At the r2SCAN level, Sm4N2S3 (C2/m) (at 600 K) shows a heat-carrier mean free path (median) of 23 nm, a median group velocity of heat-carrying phonons of 2.4 km/s and a median lifetime of heat-carrying phonons of 9.1 ps.
According to r2SCAN, Pr(SO4)(OH) (#14) (calculated at 300 K) has a heat-carrier mean free path (median) of 17 nm, a median group velocity of heat-carrying phonons of 2.9 km/s and a median lifetime of heat-carrying phonons of 5.4 ps.
At the r2SCAN level, AgAuF6 (#149) (calculated at 300 K) shows a heat-carrier mean free path (median) of 5.3 nm, a median group velocity of heat-carrying phonons of 1.8 km/s and a median lifetime of heat-carrying phonons of 3.5 ps.
According to r2SCAN, Sr2NbN3 (#15) (calculated at 300 K) has a heat-carrier mean free path (median) of 18 nm, a median group velocity of heat-carrying phonons of 2.5 km/s and a median lifetime of heat-carrying phonons of 6.8 ps.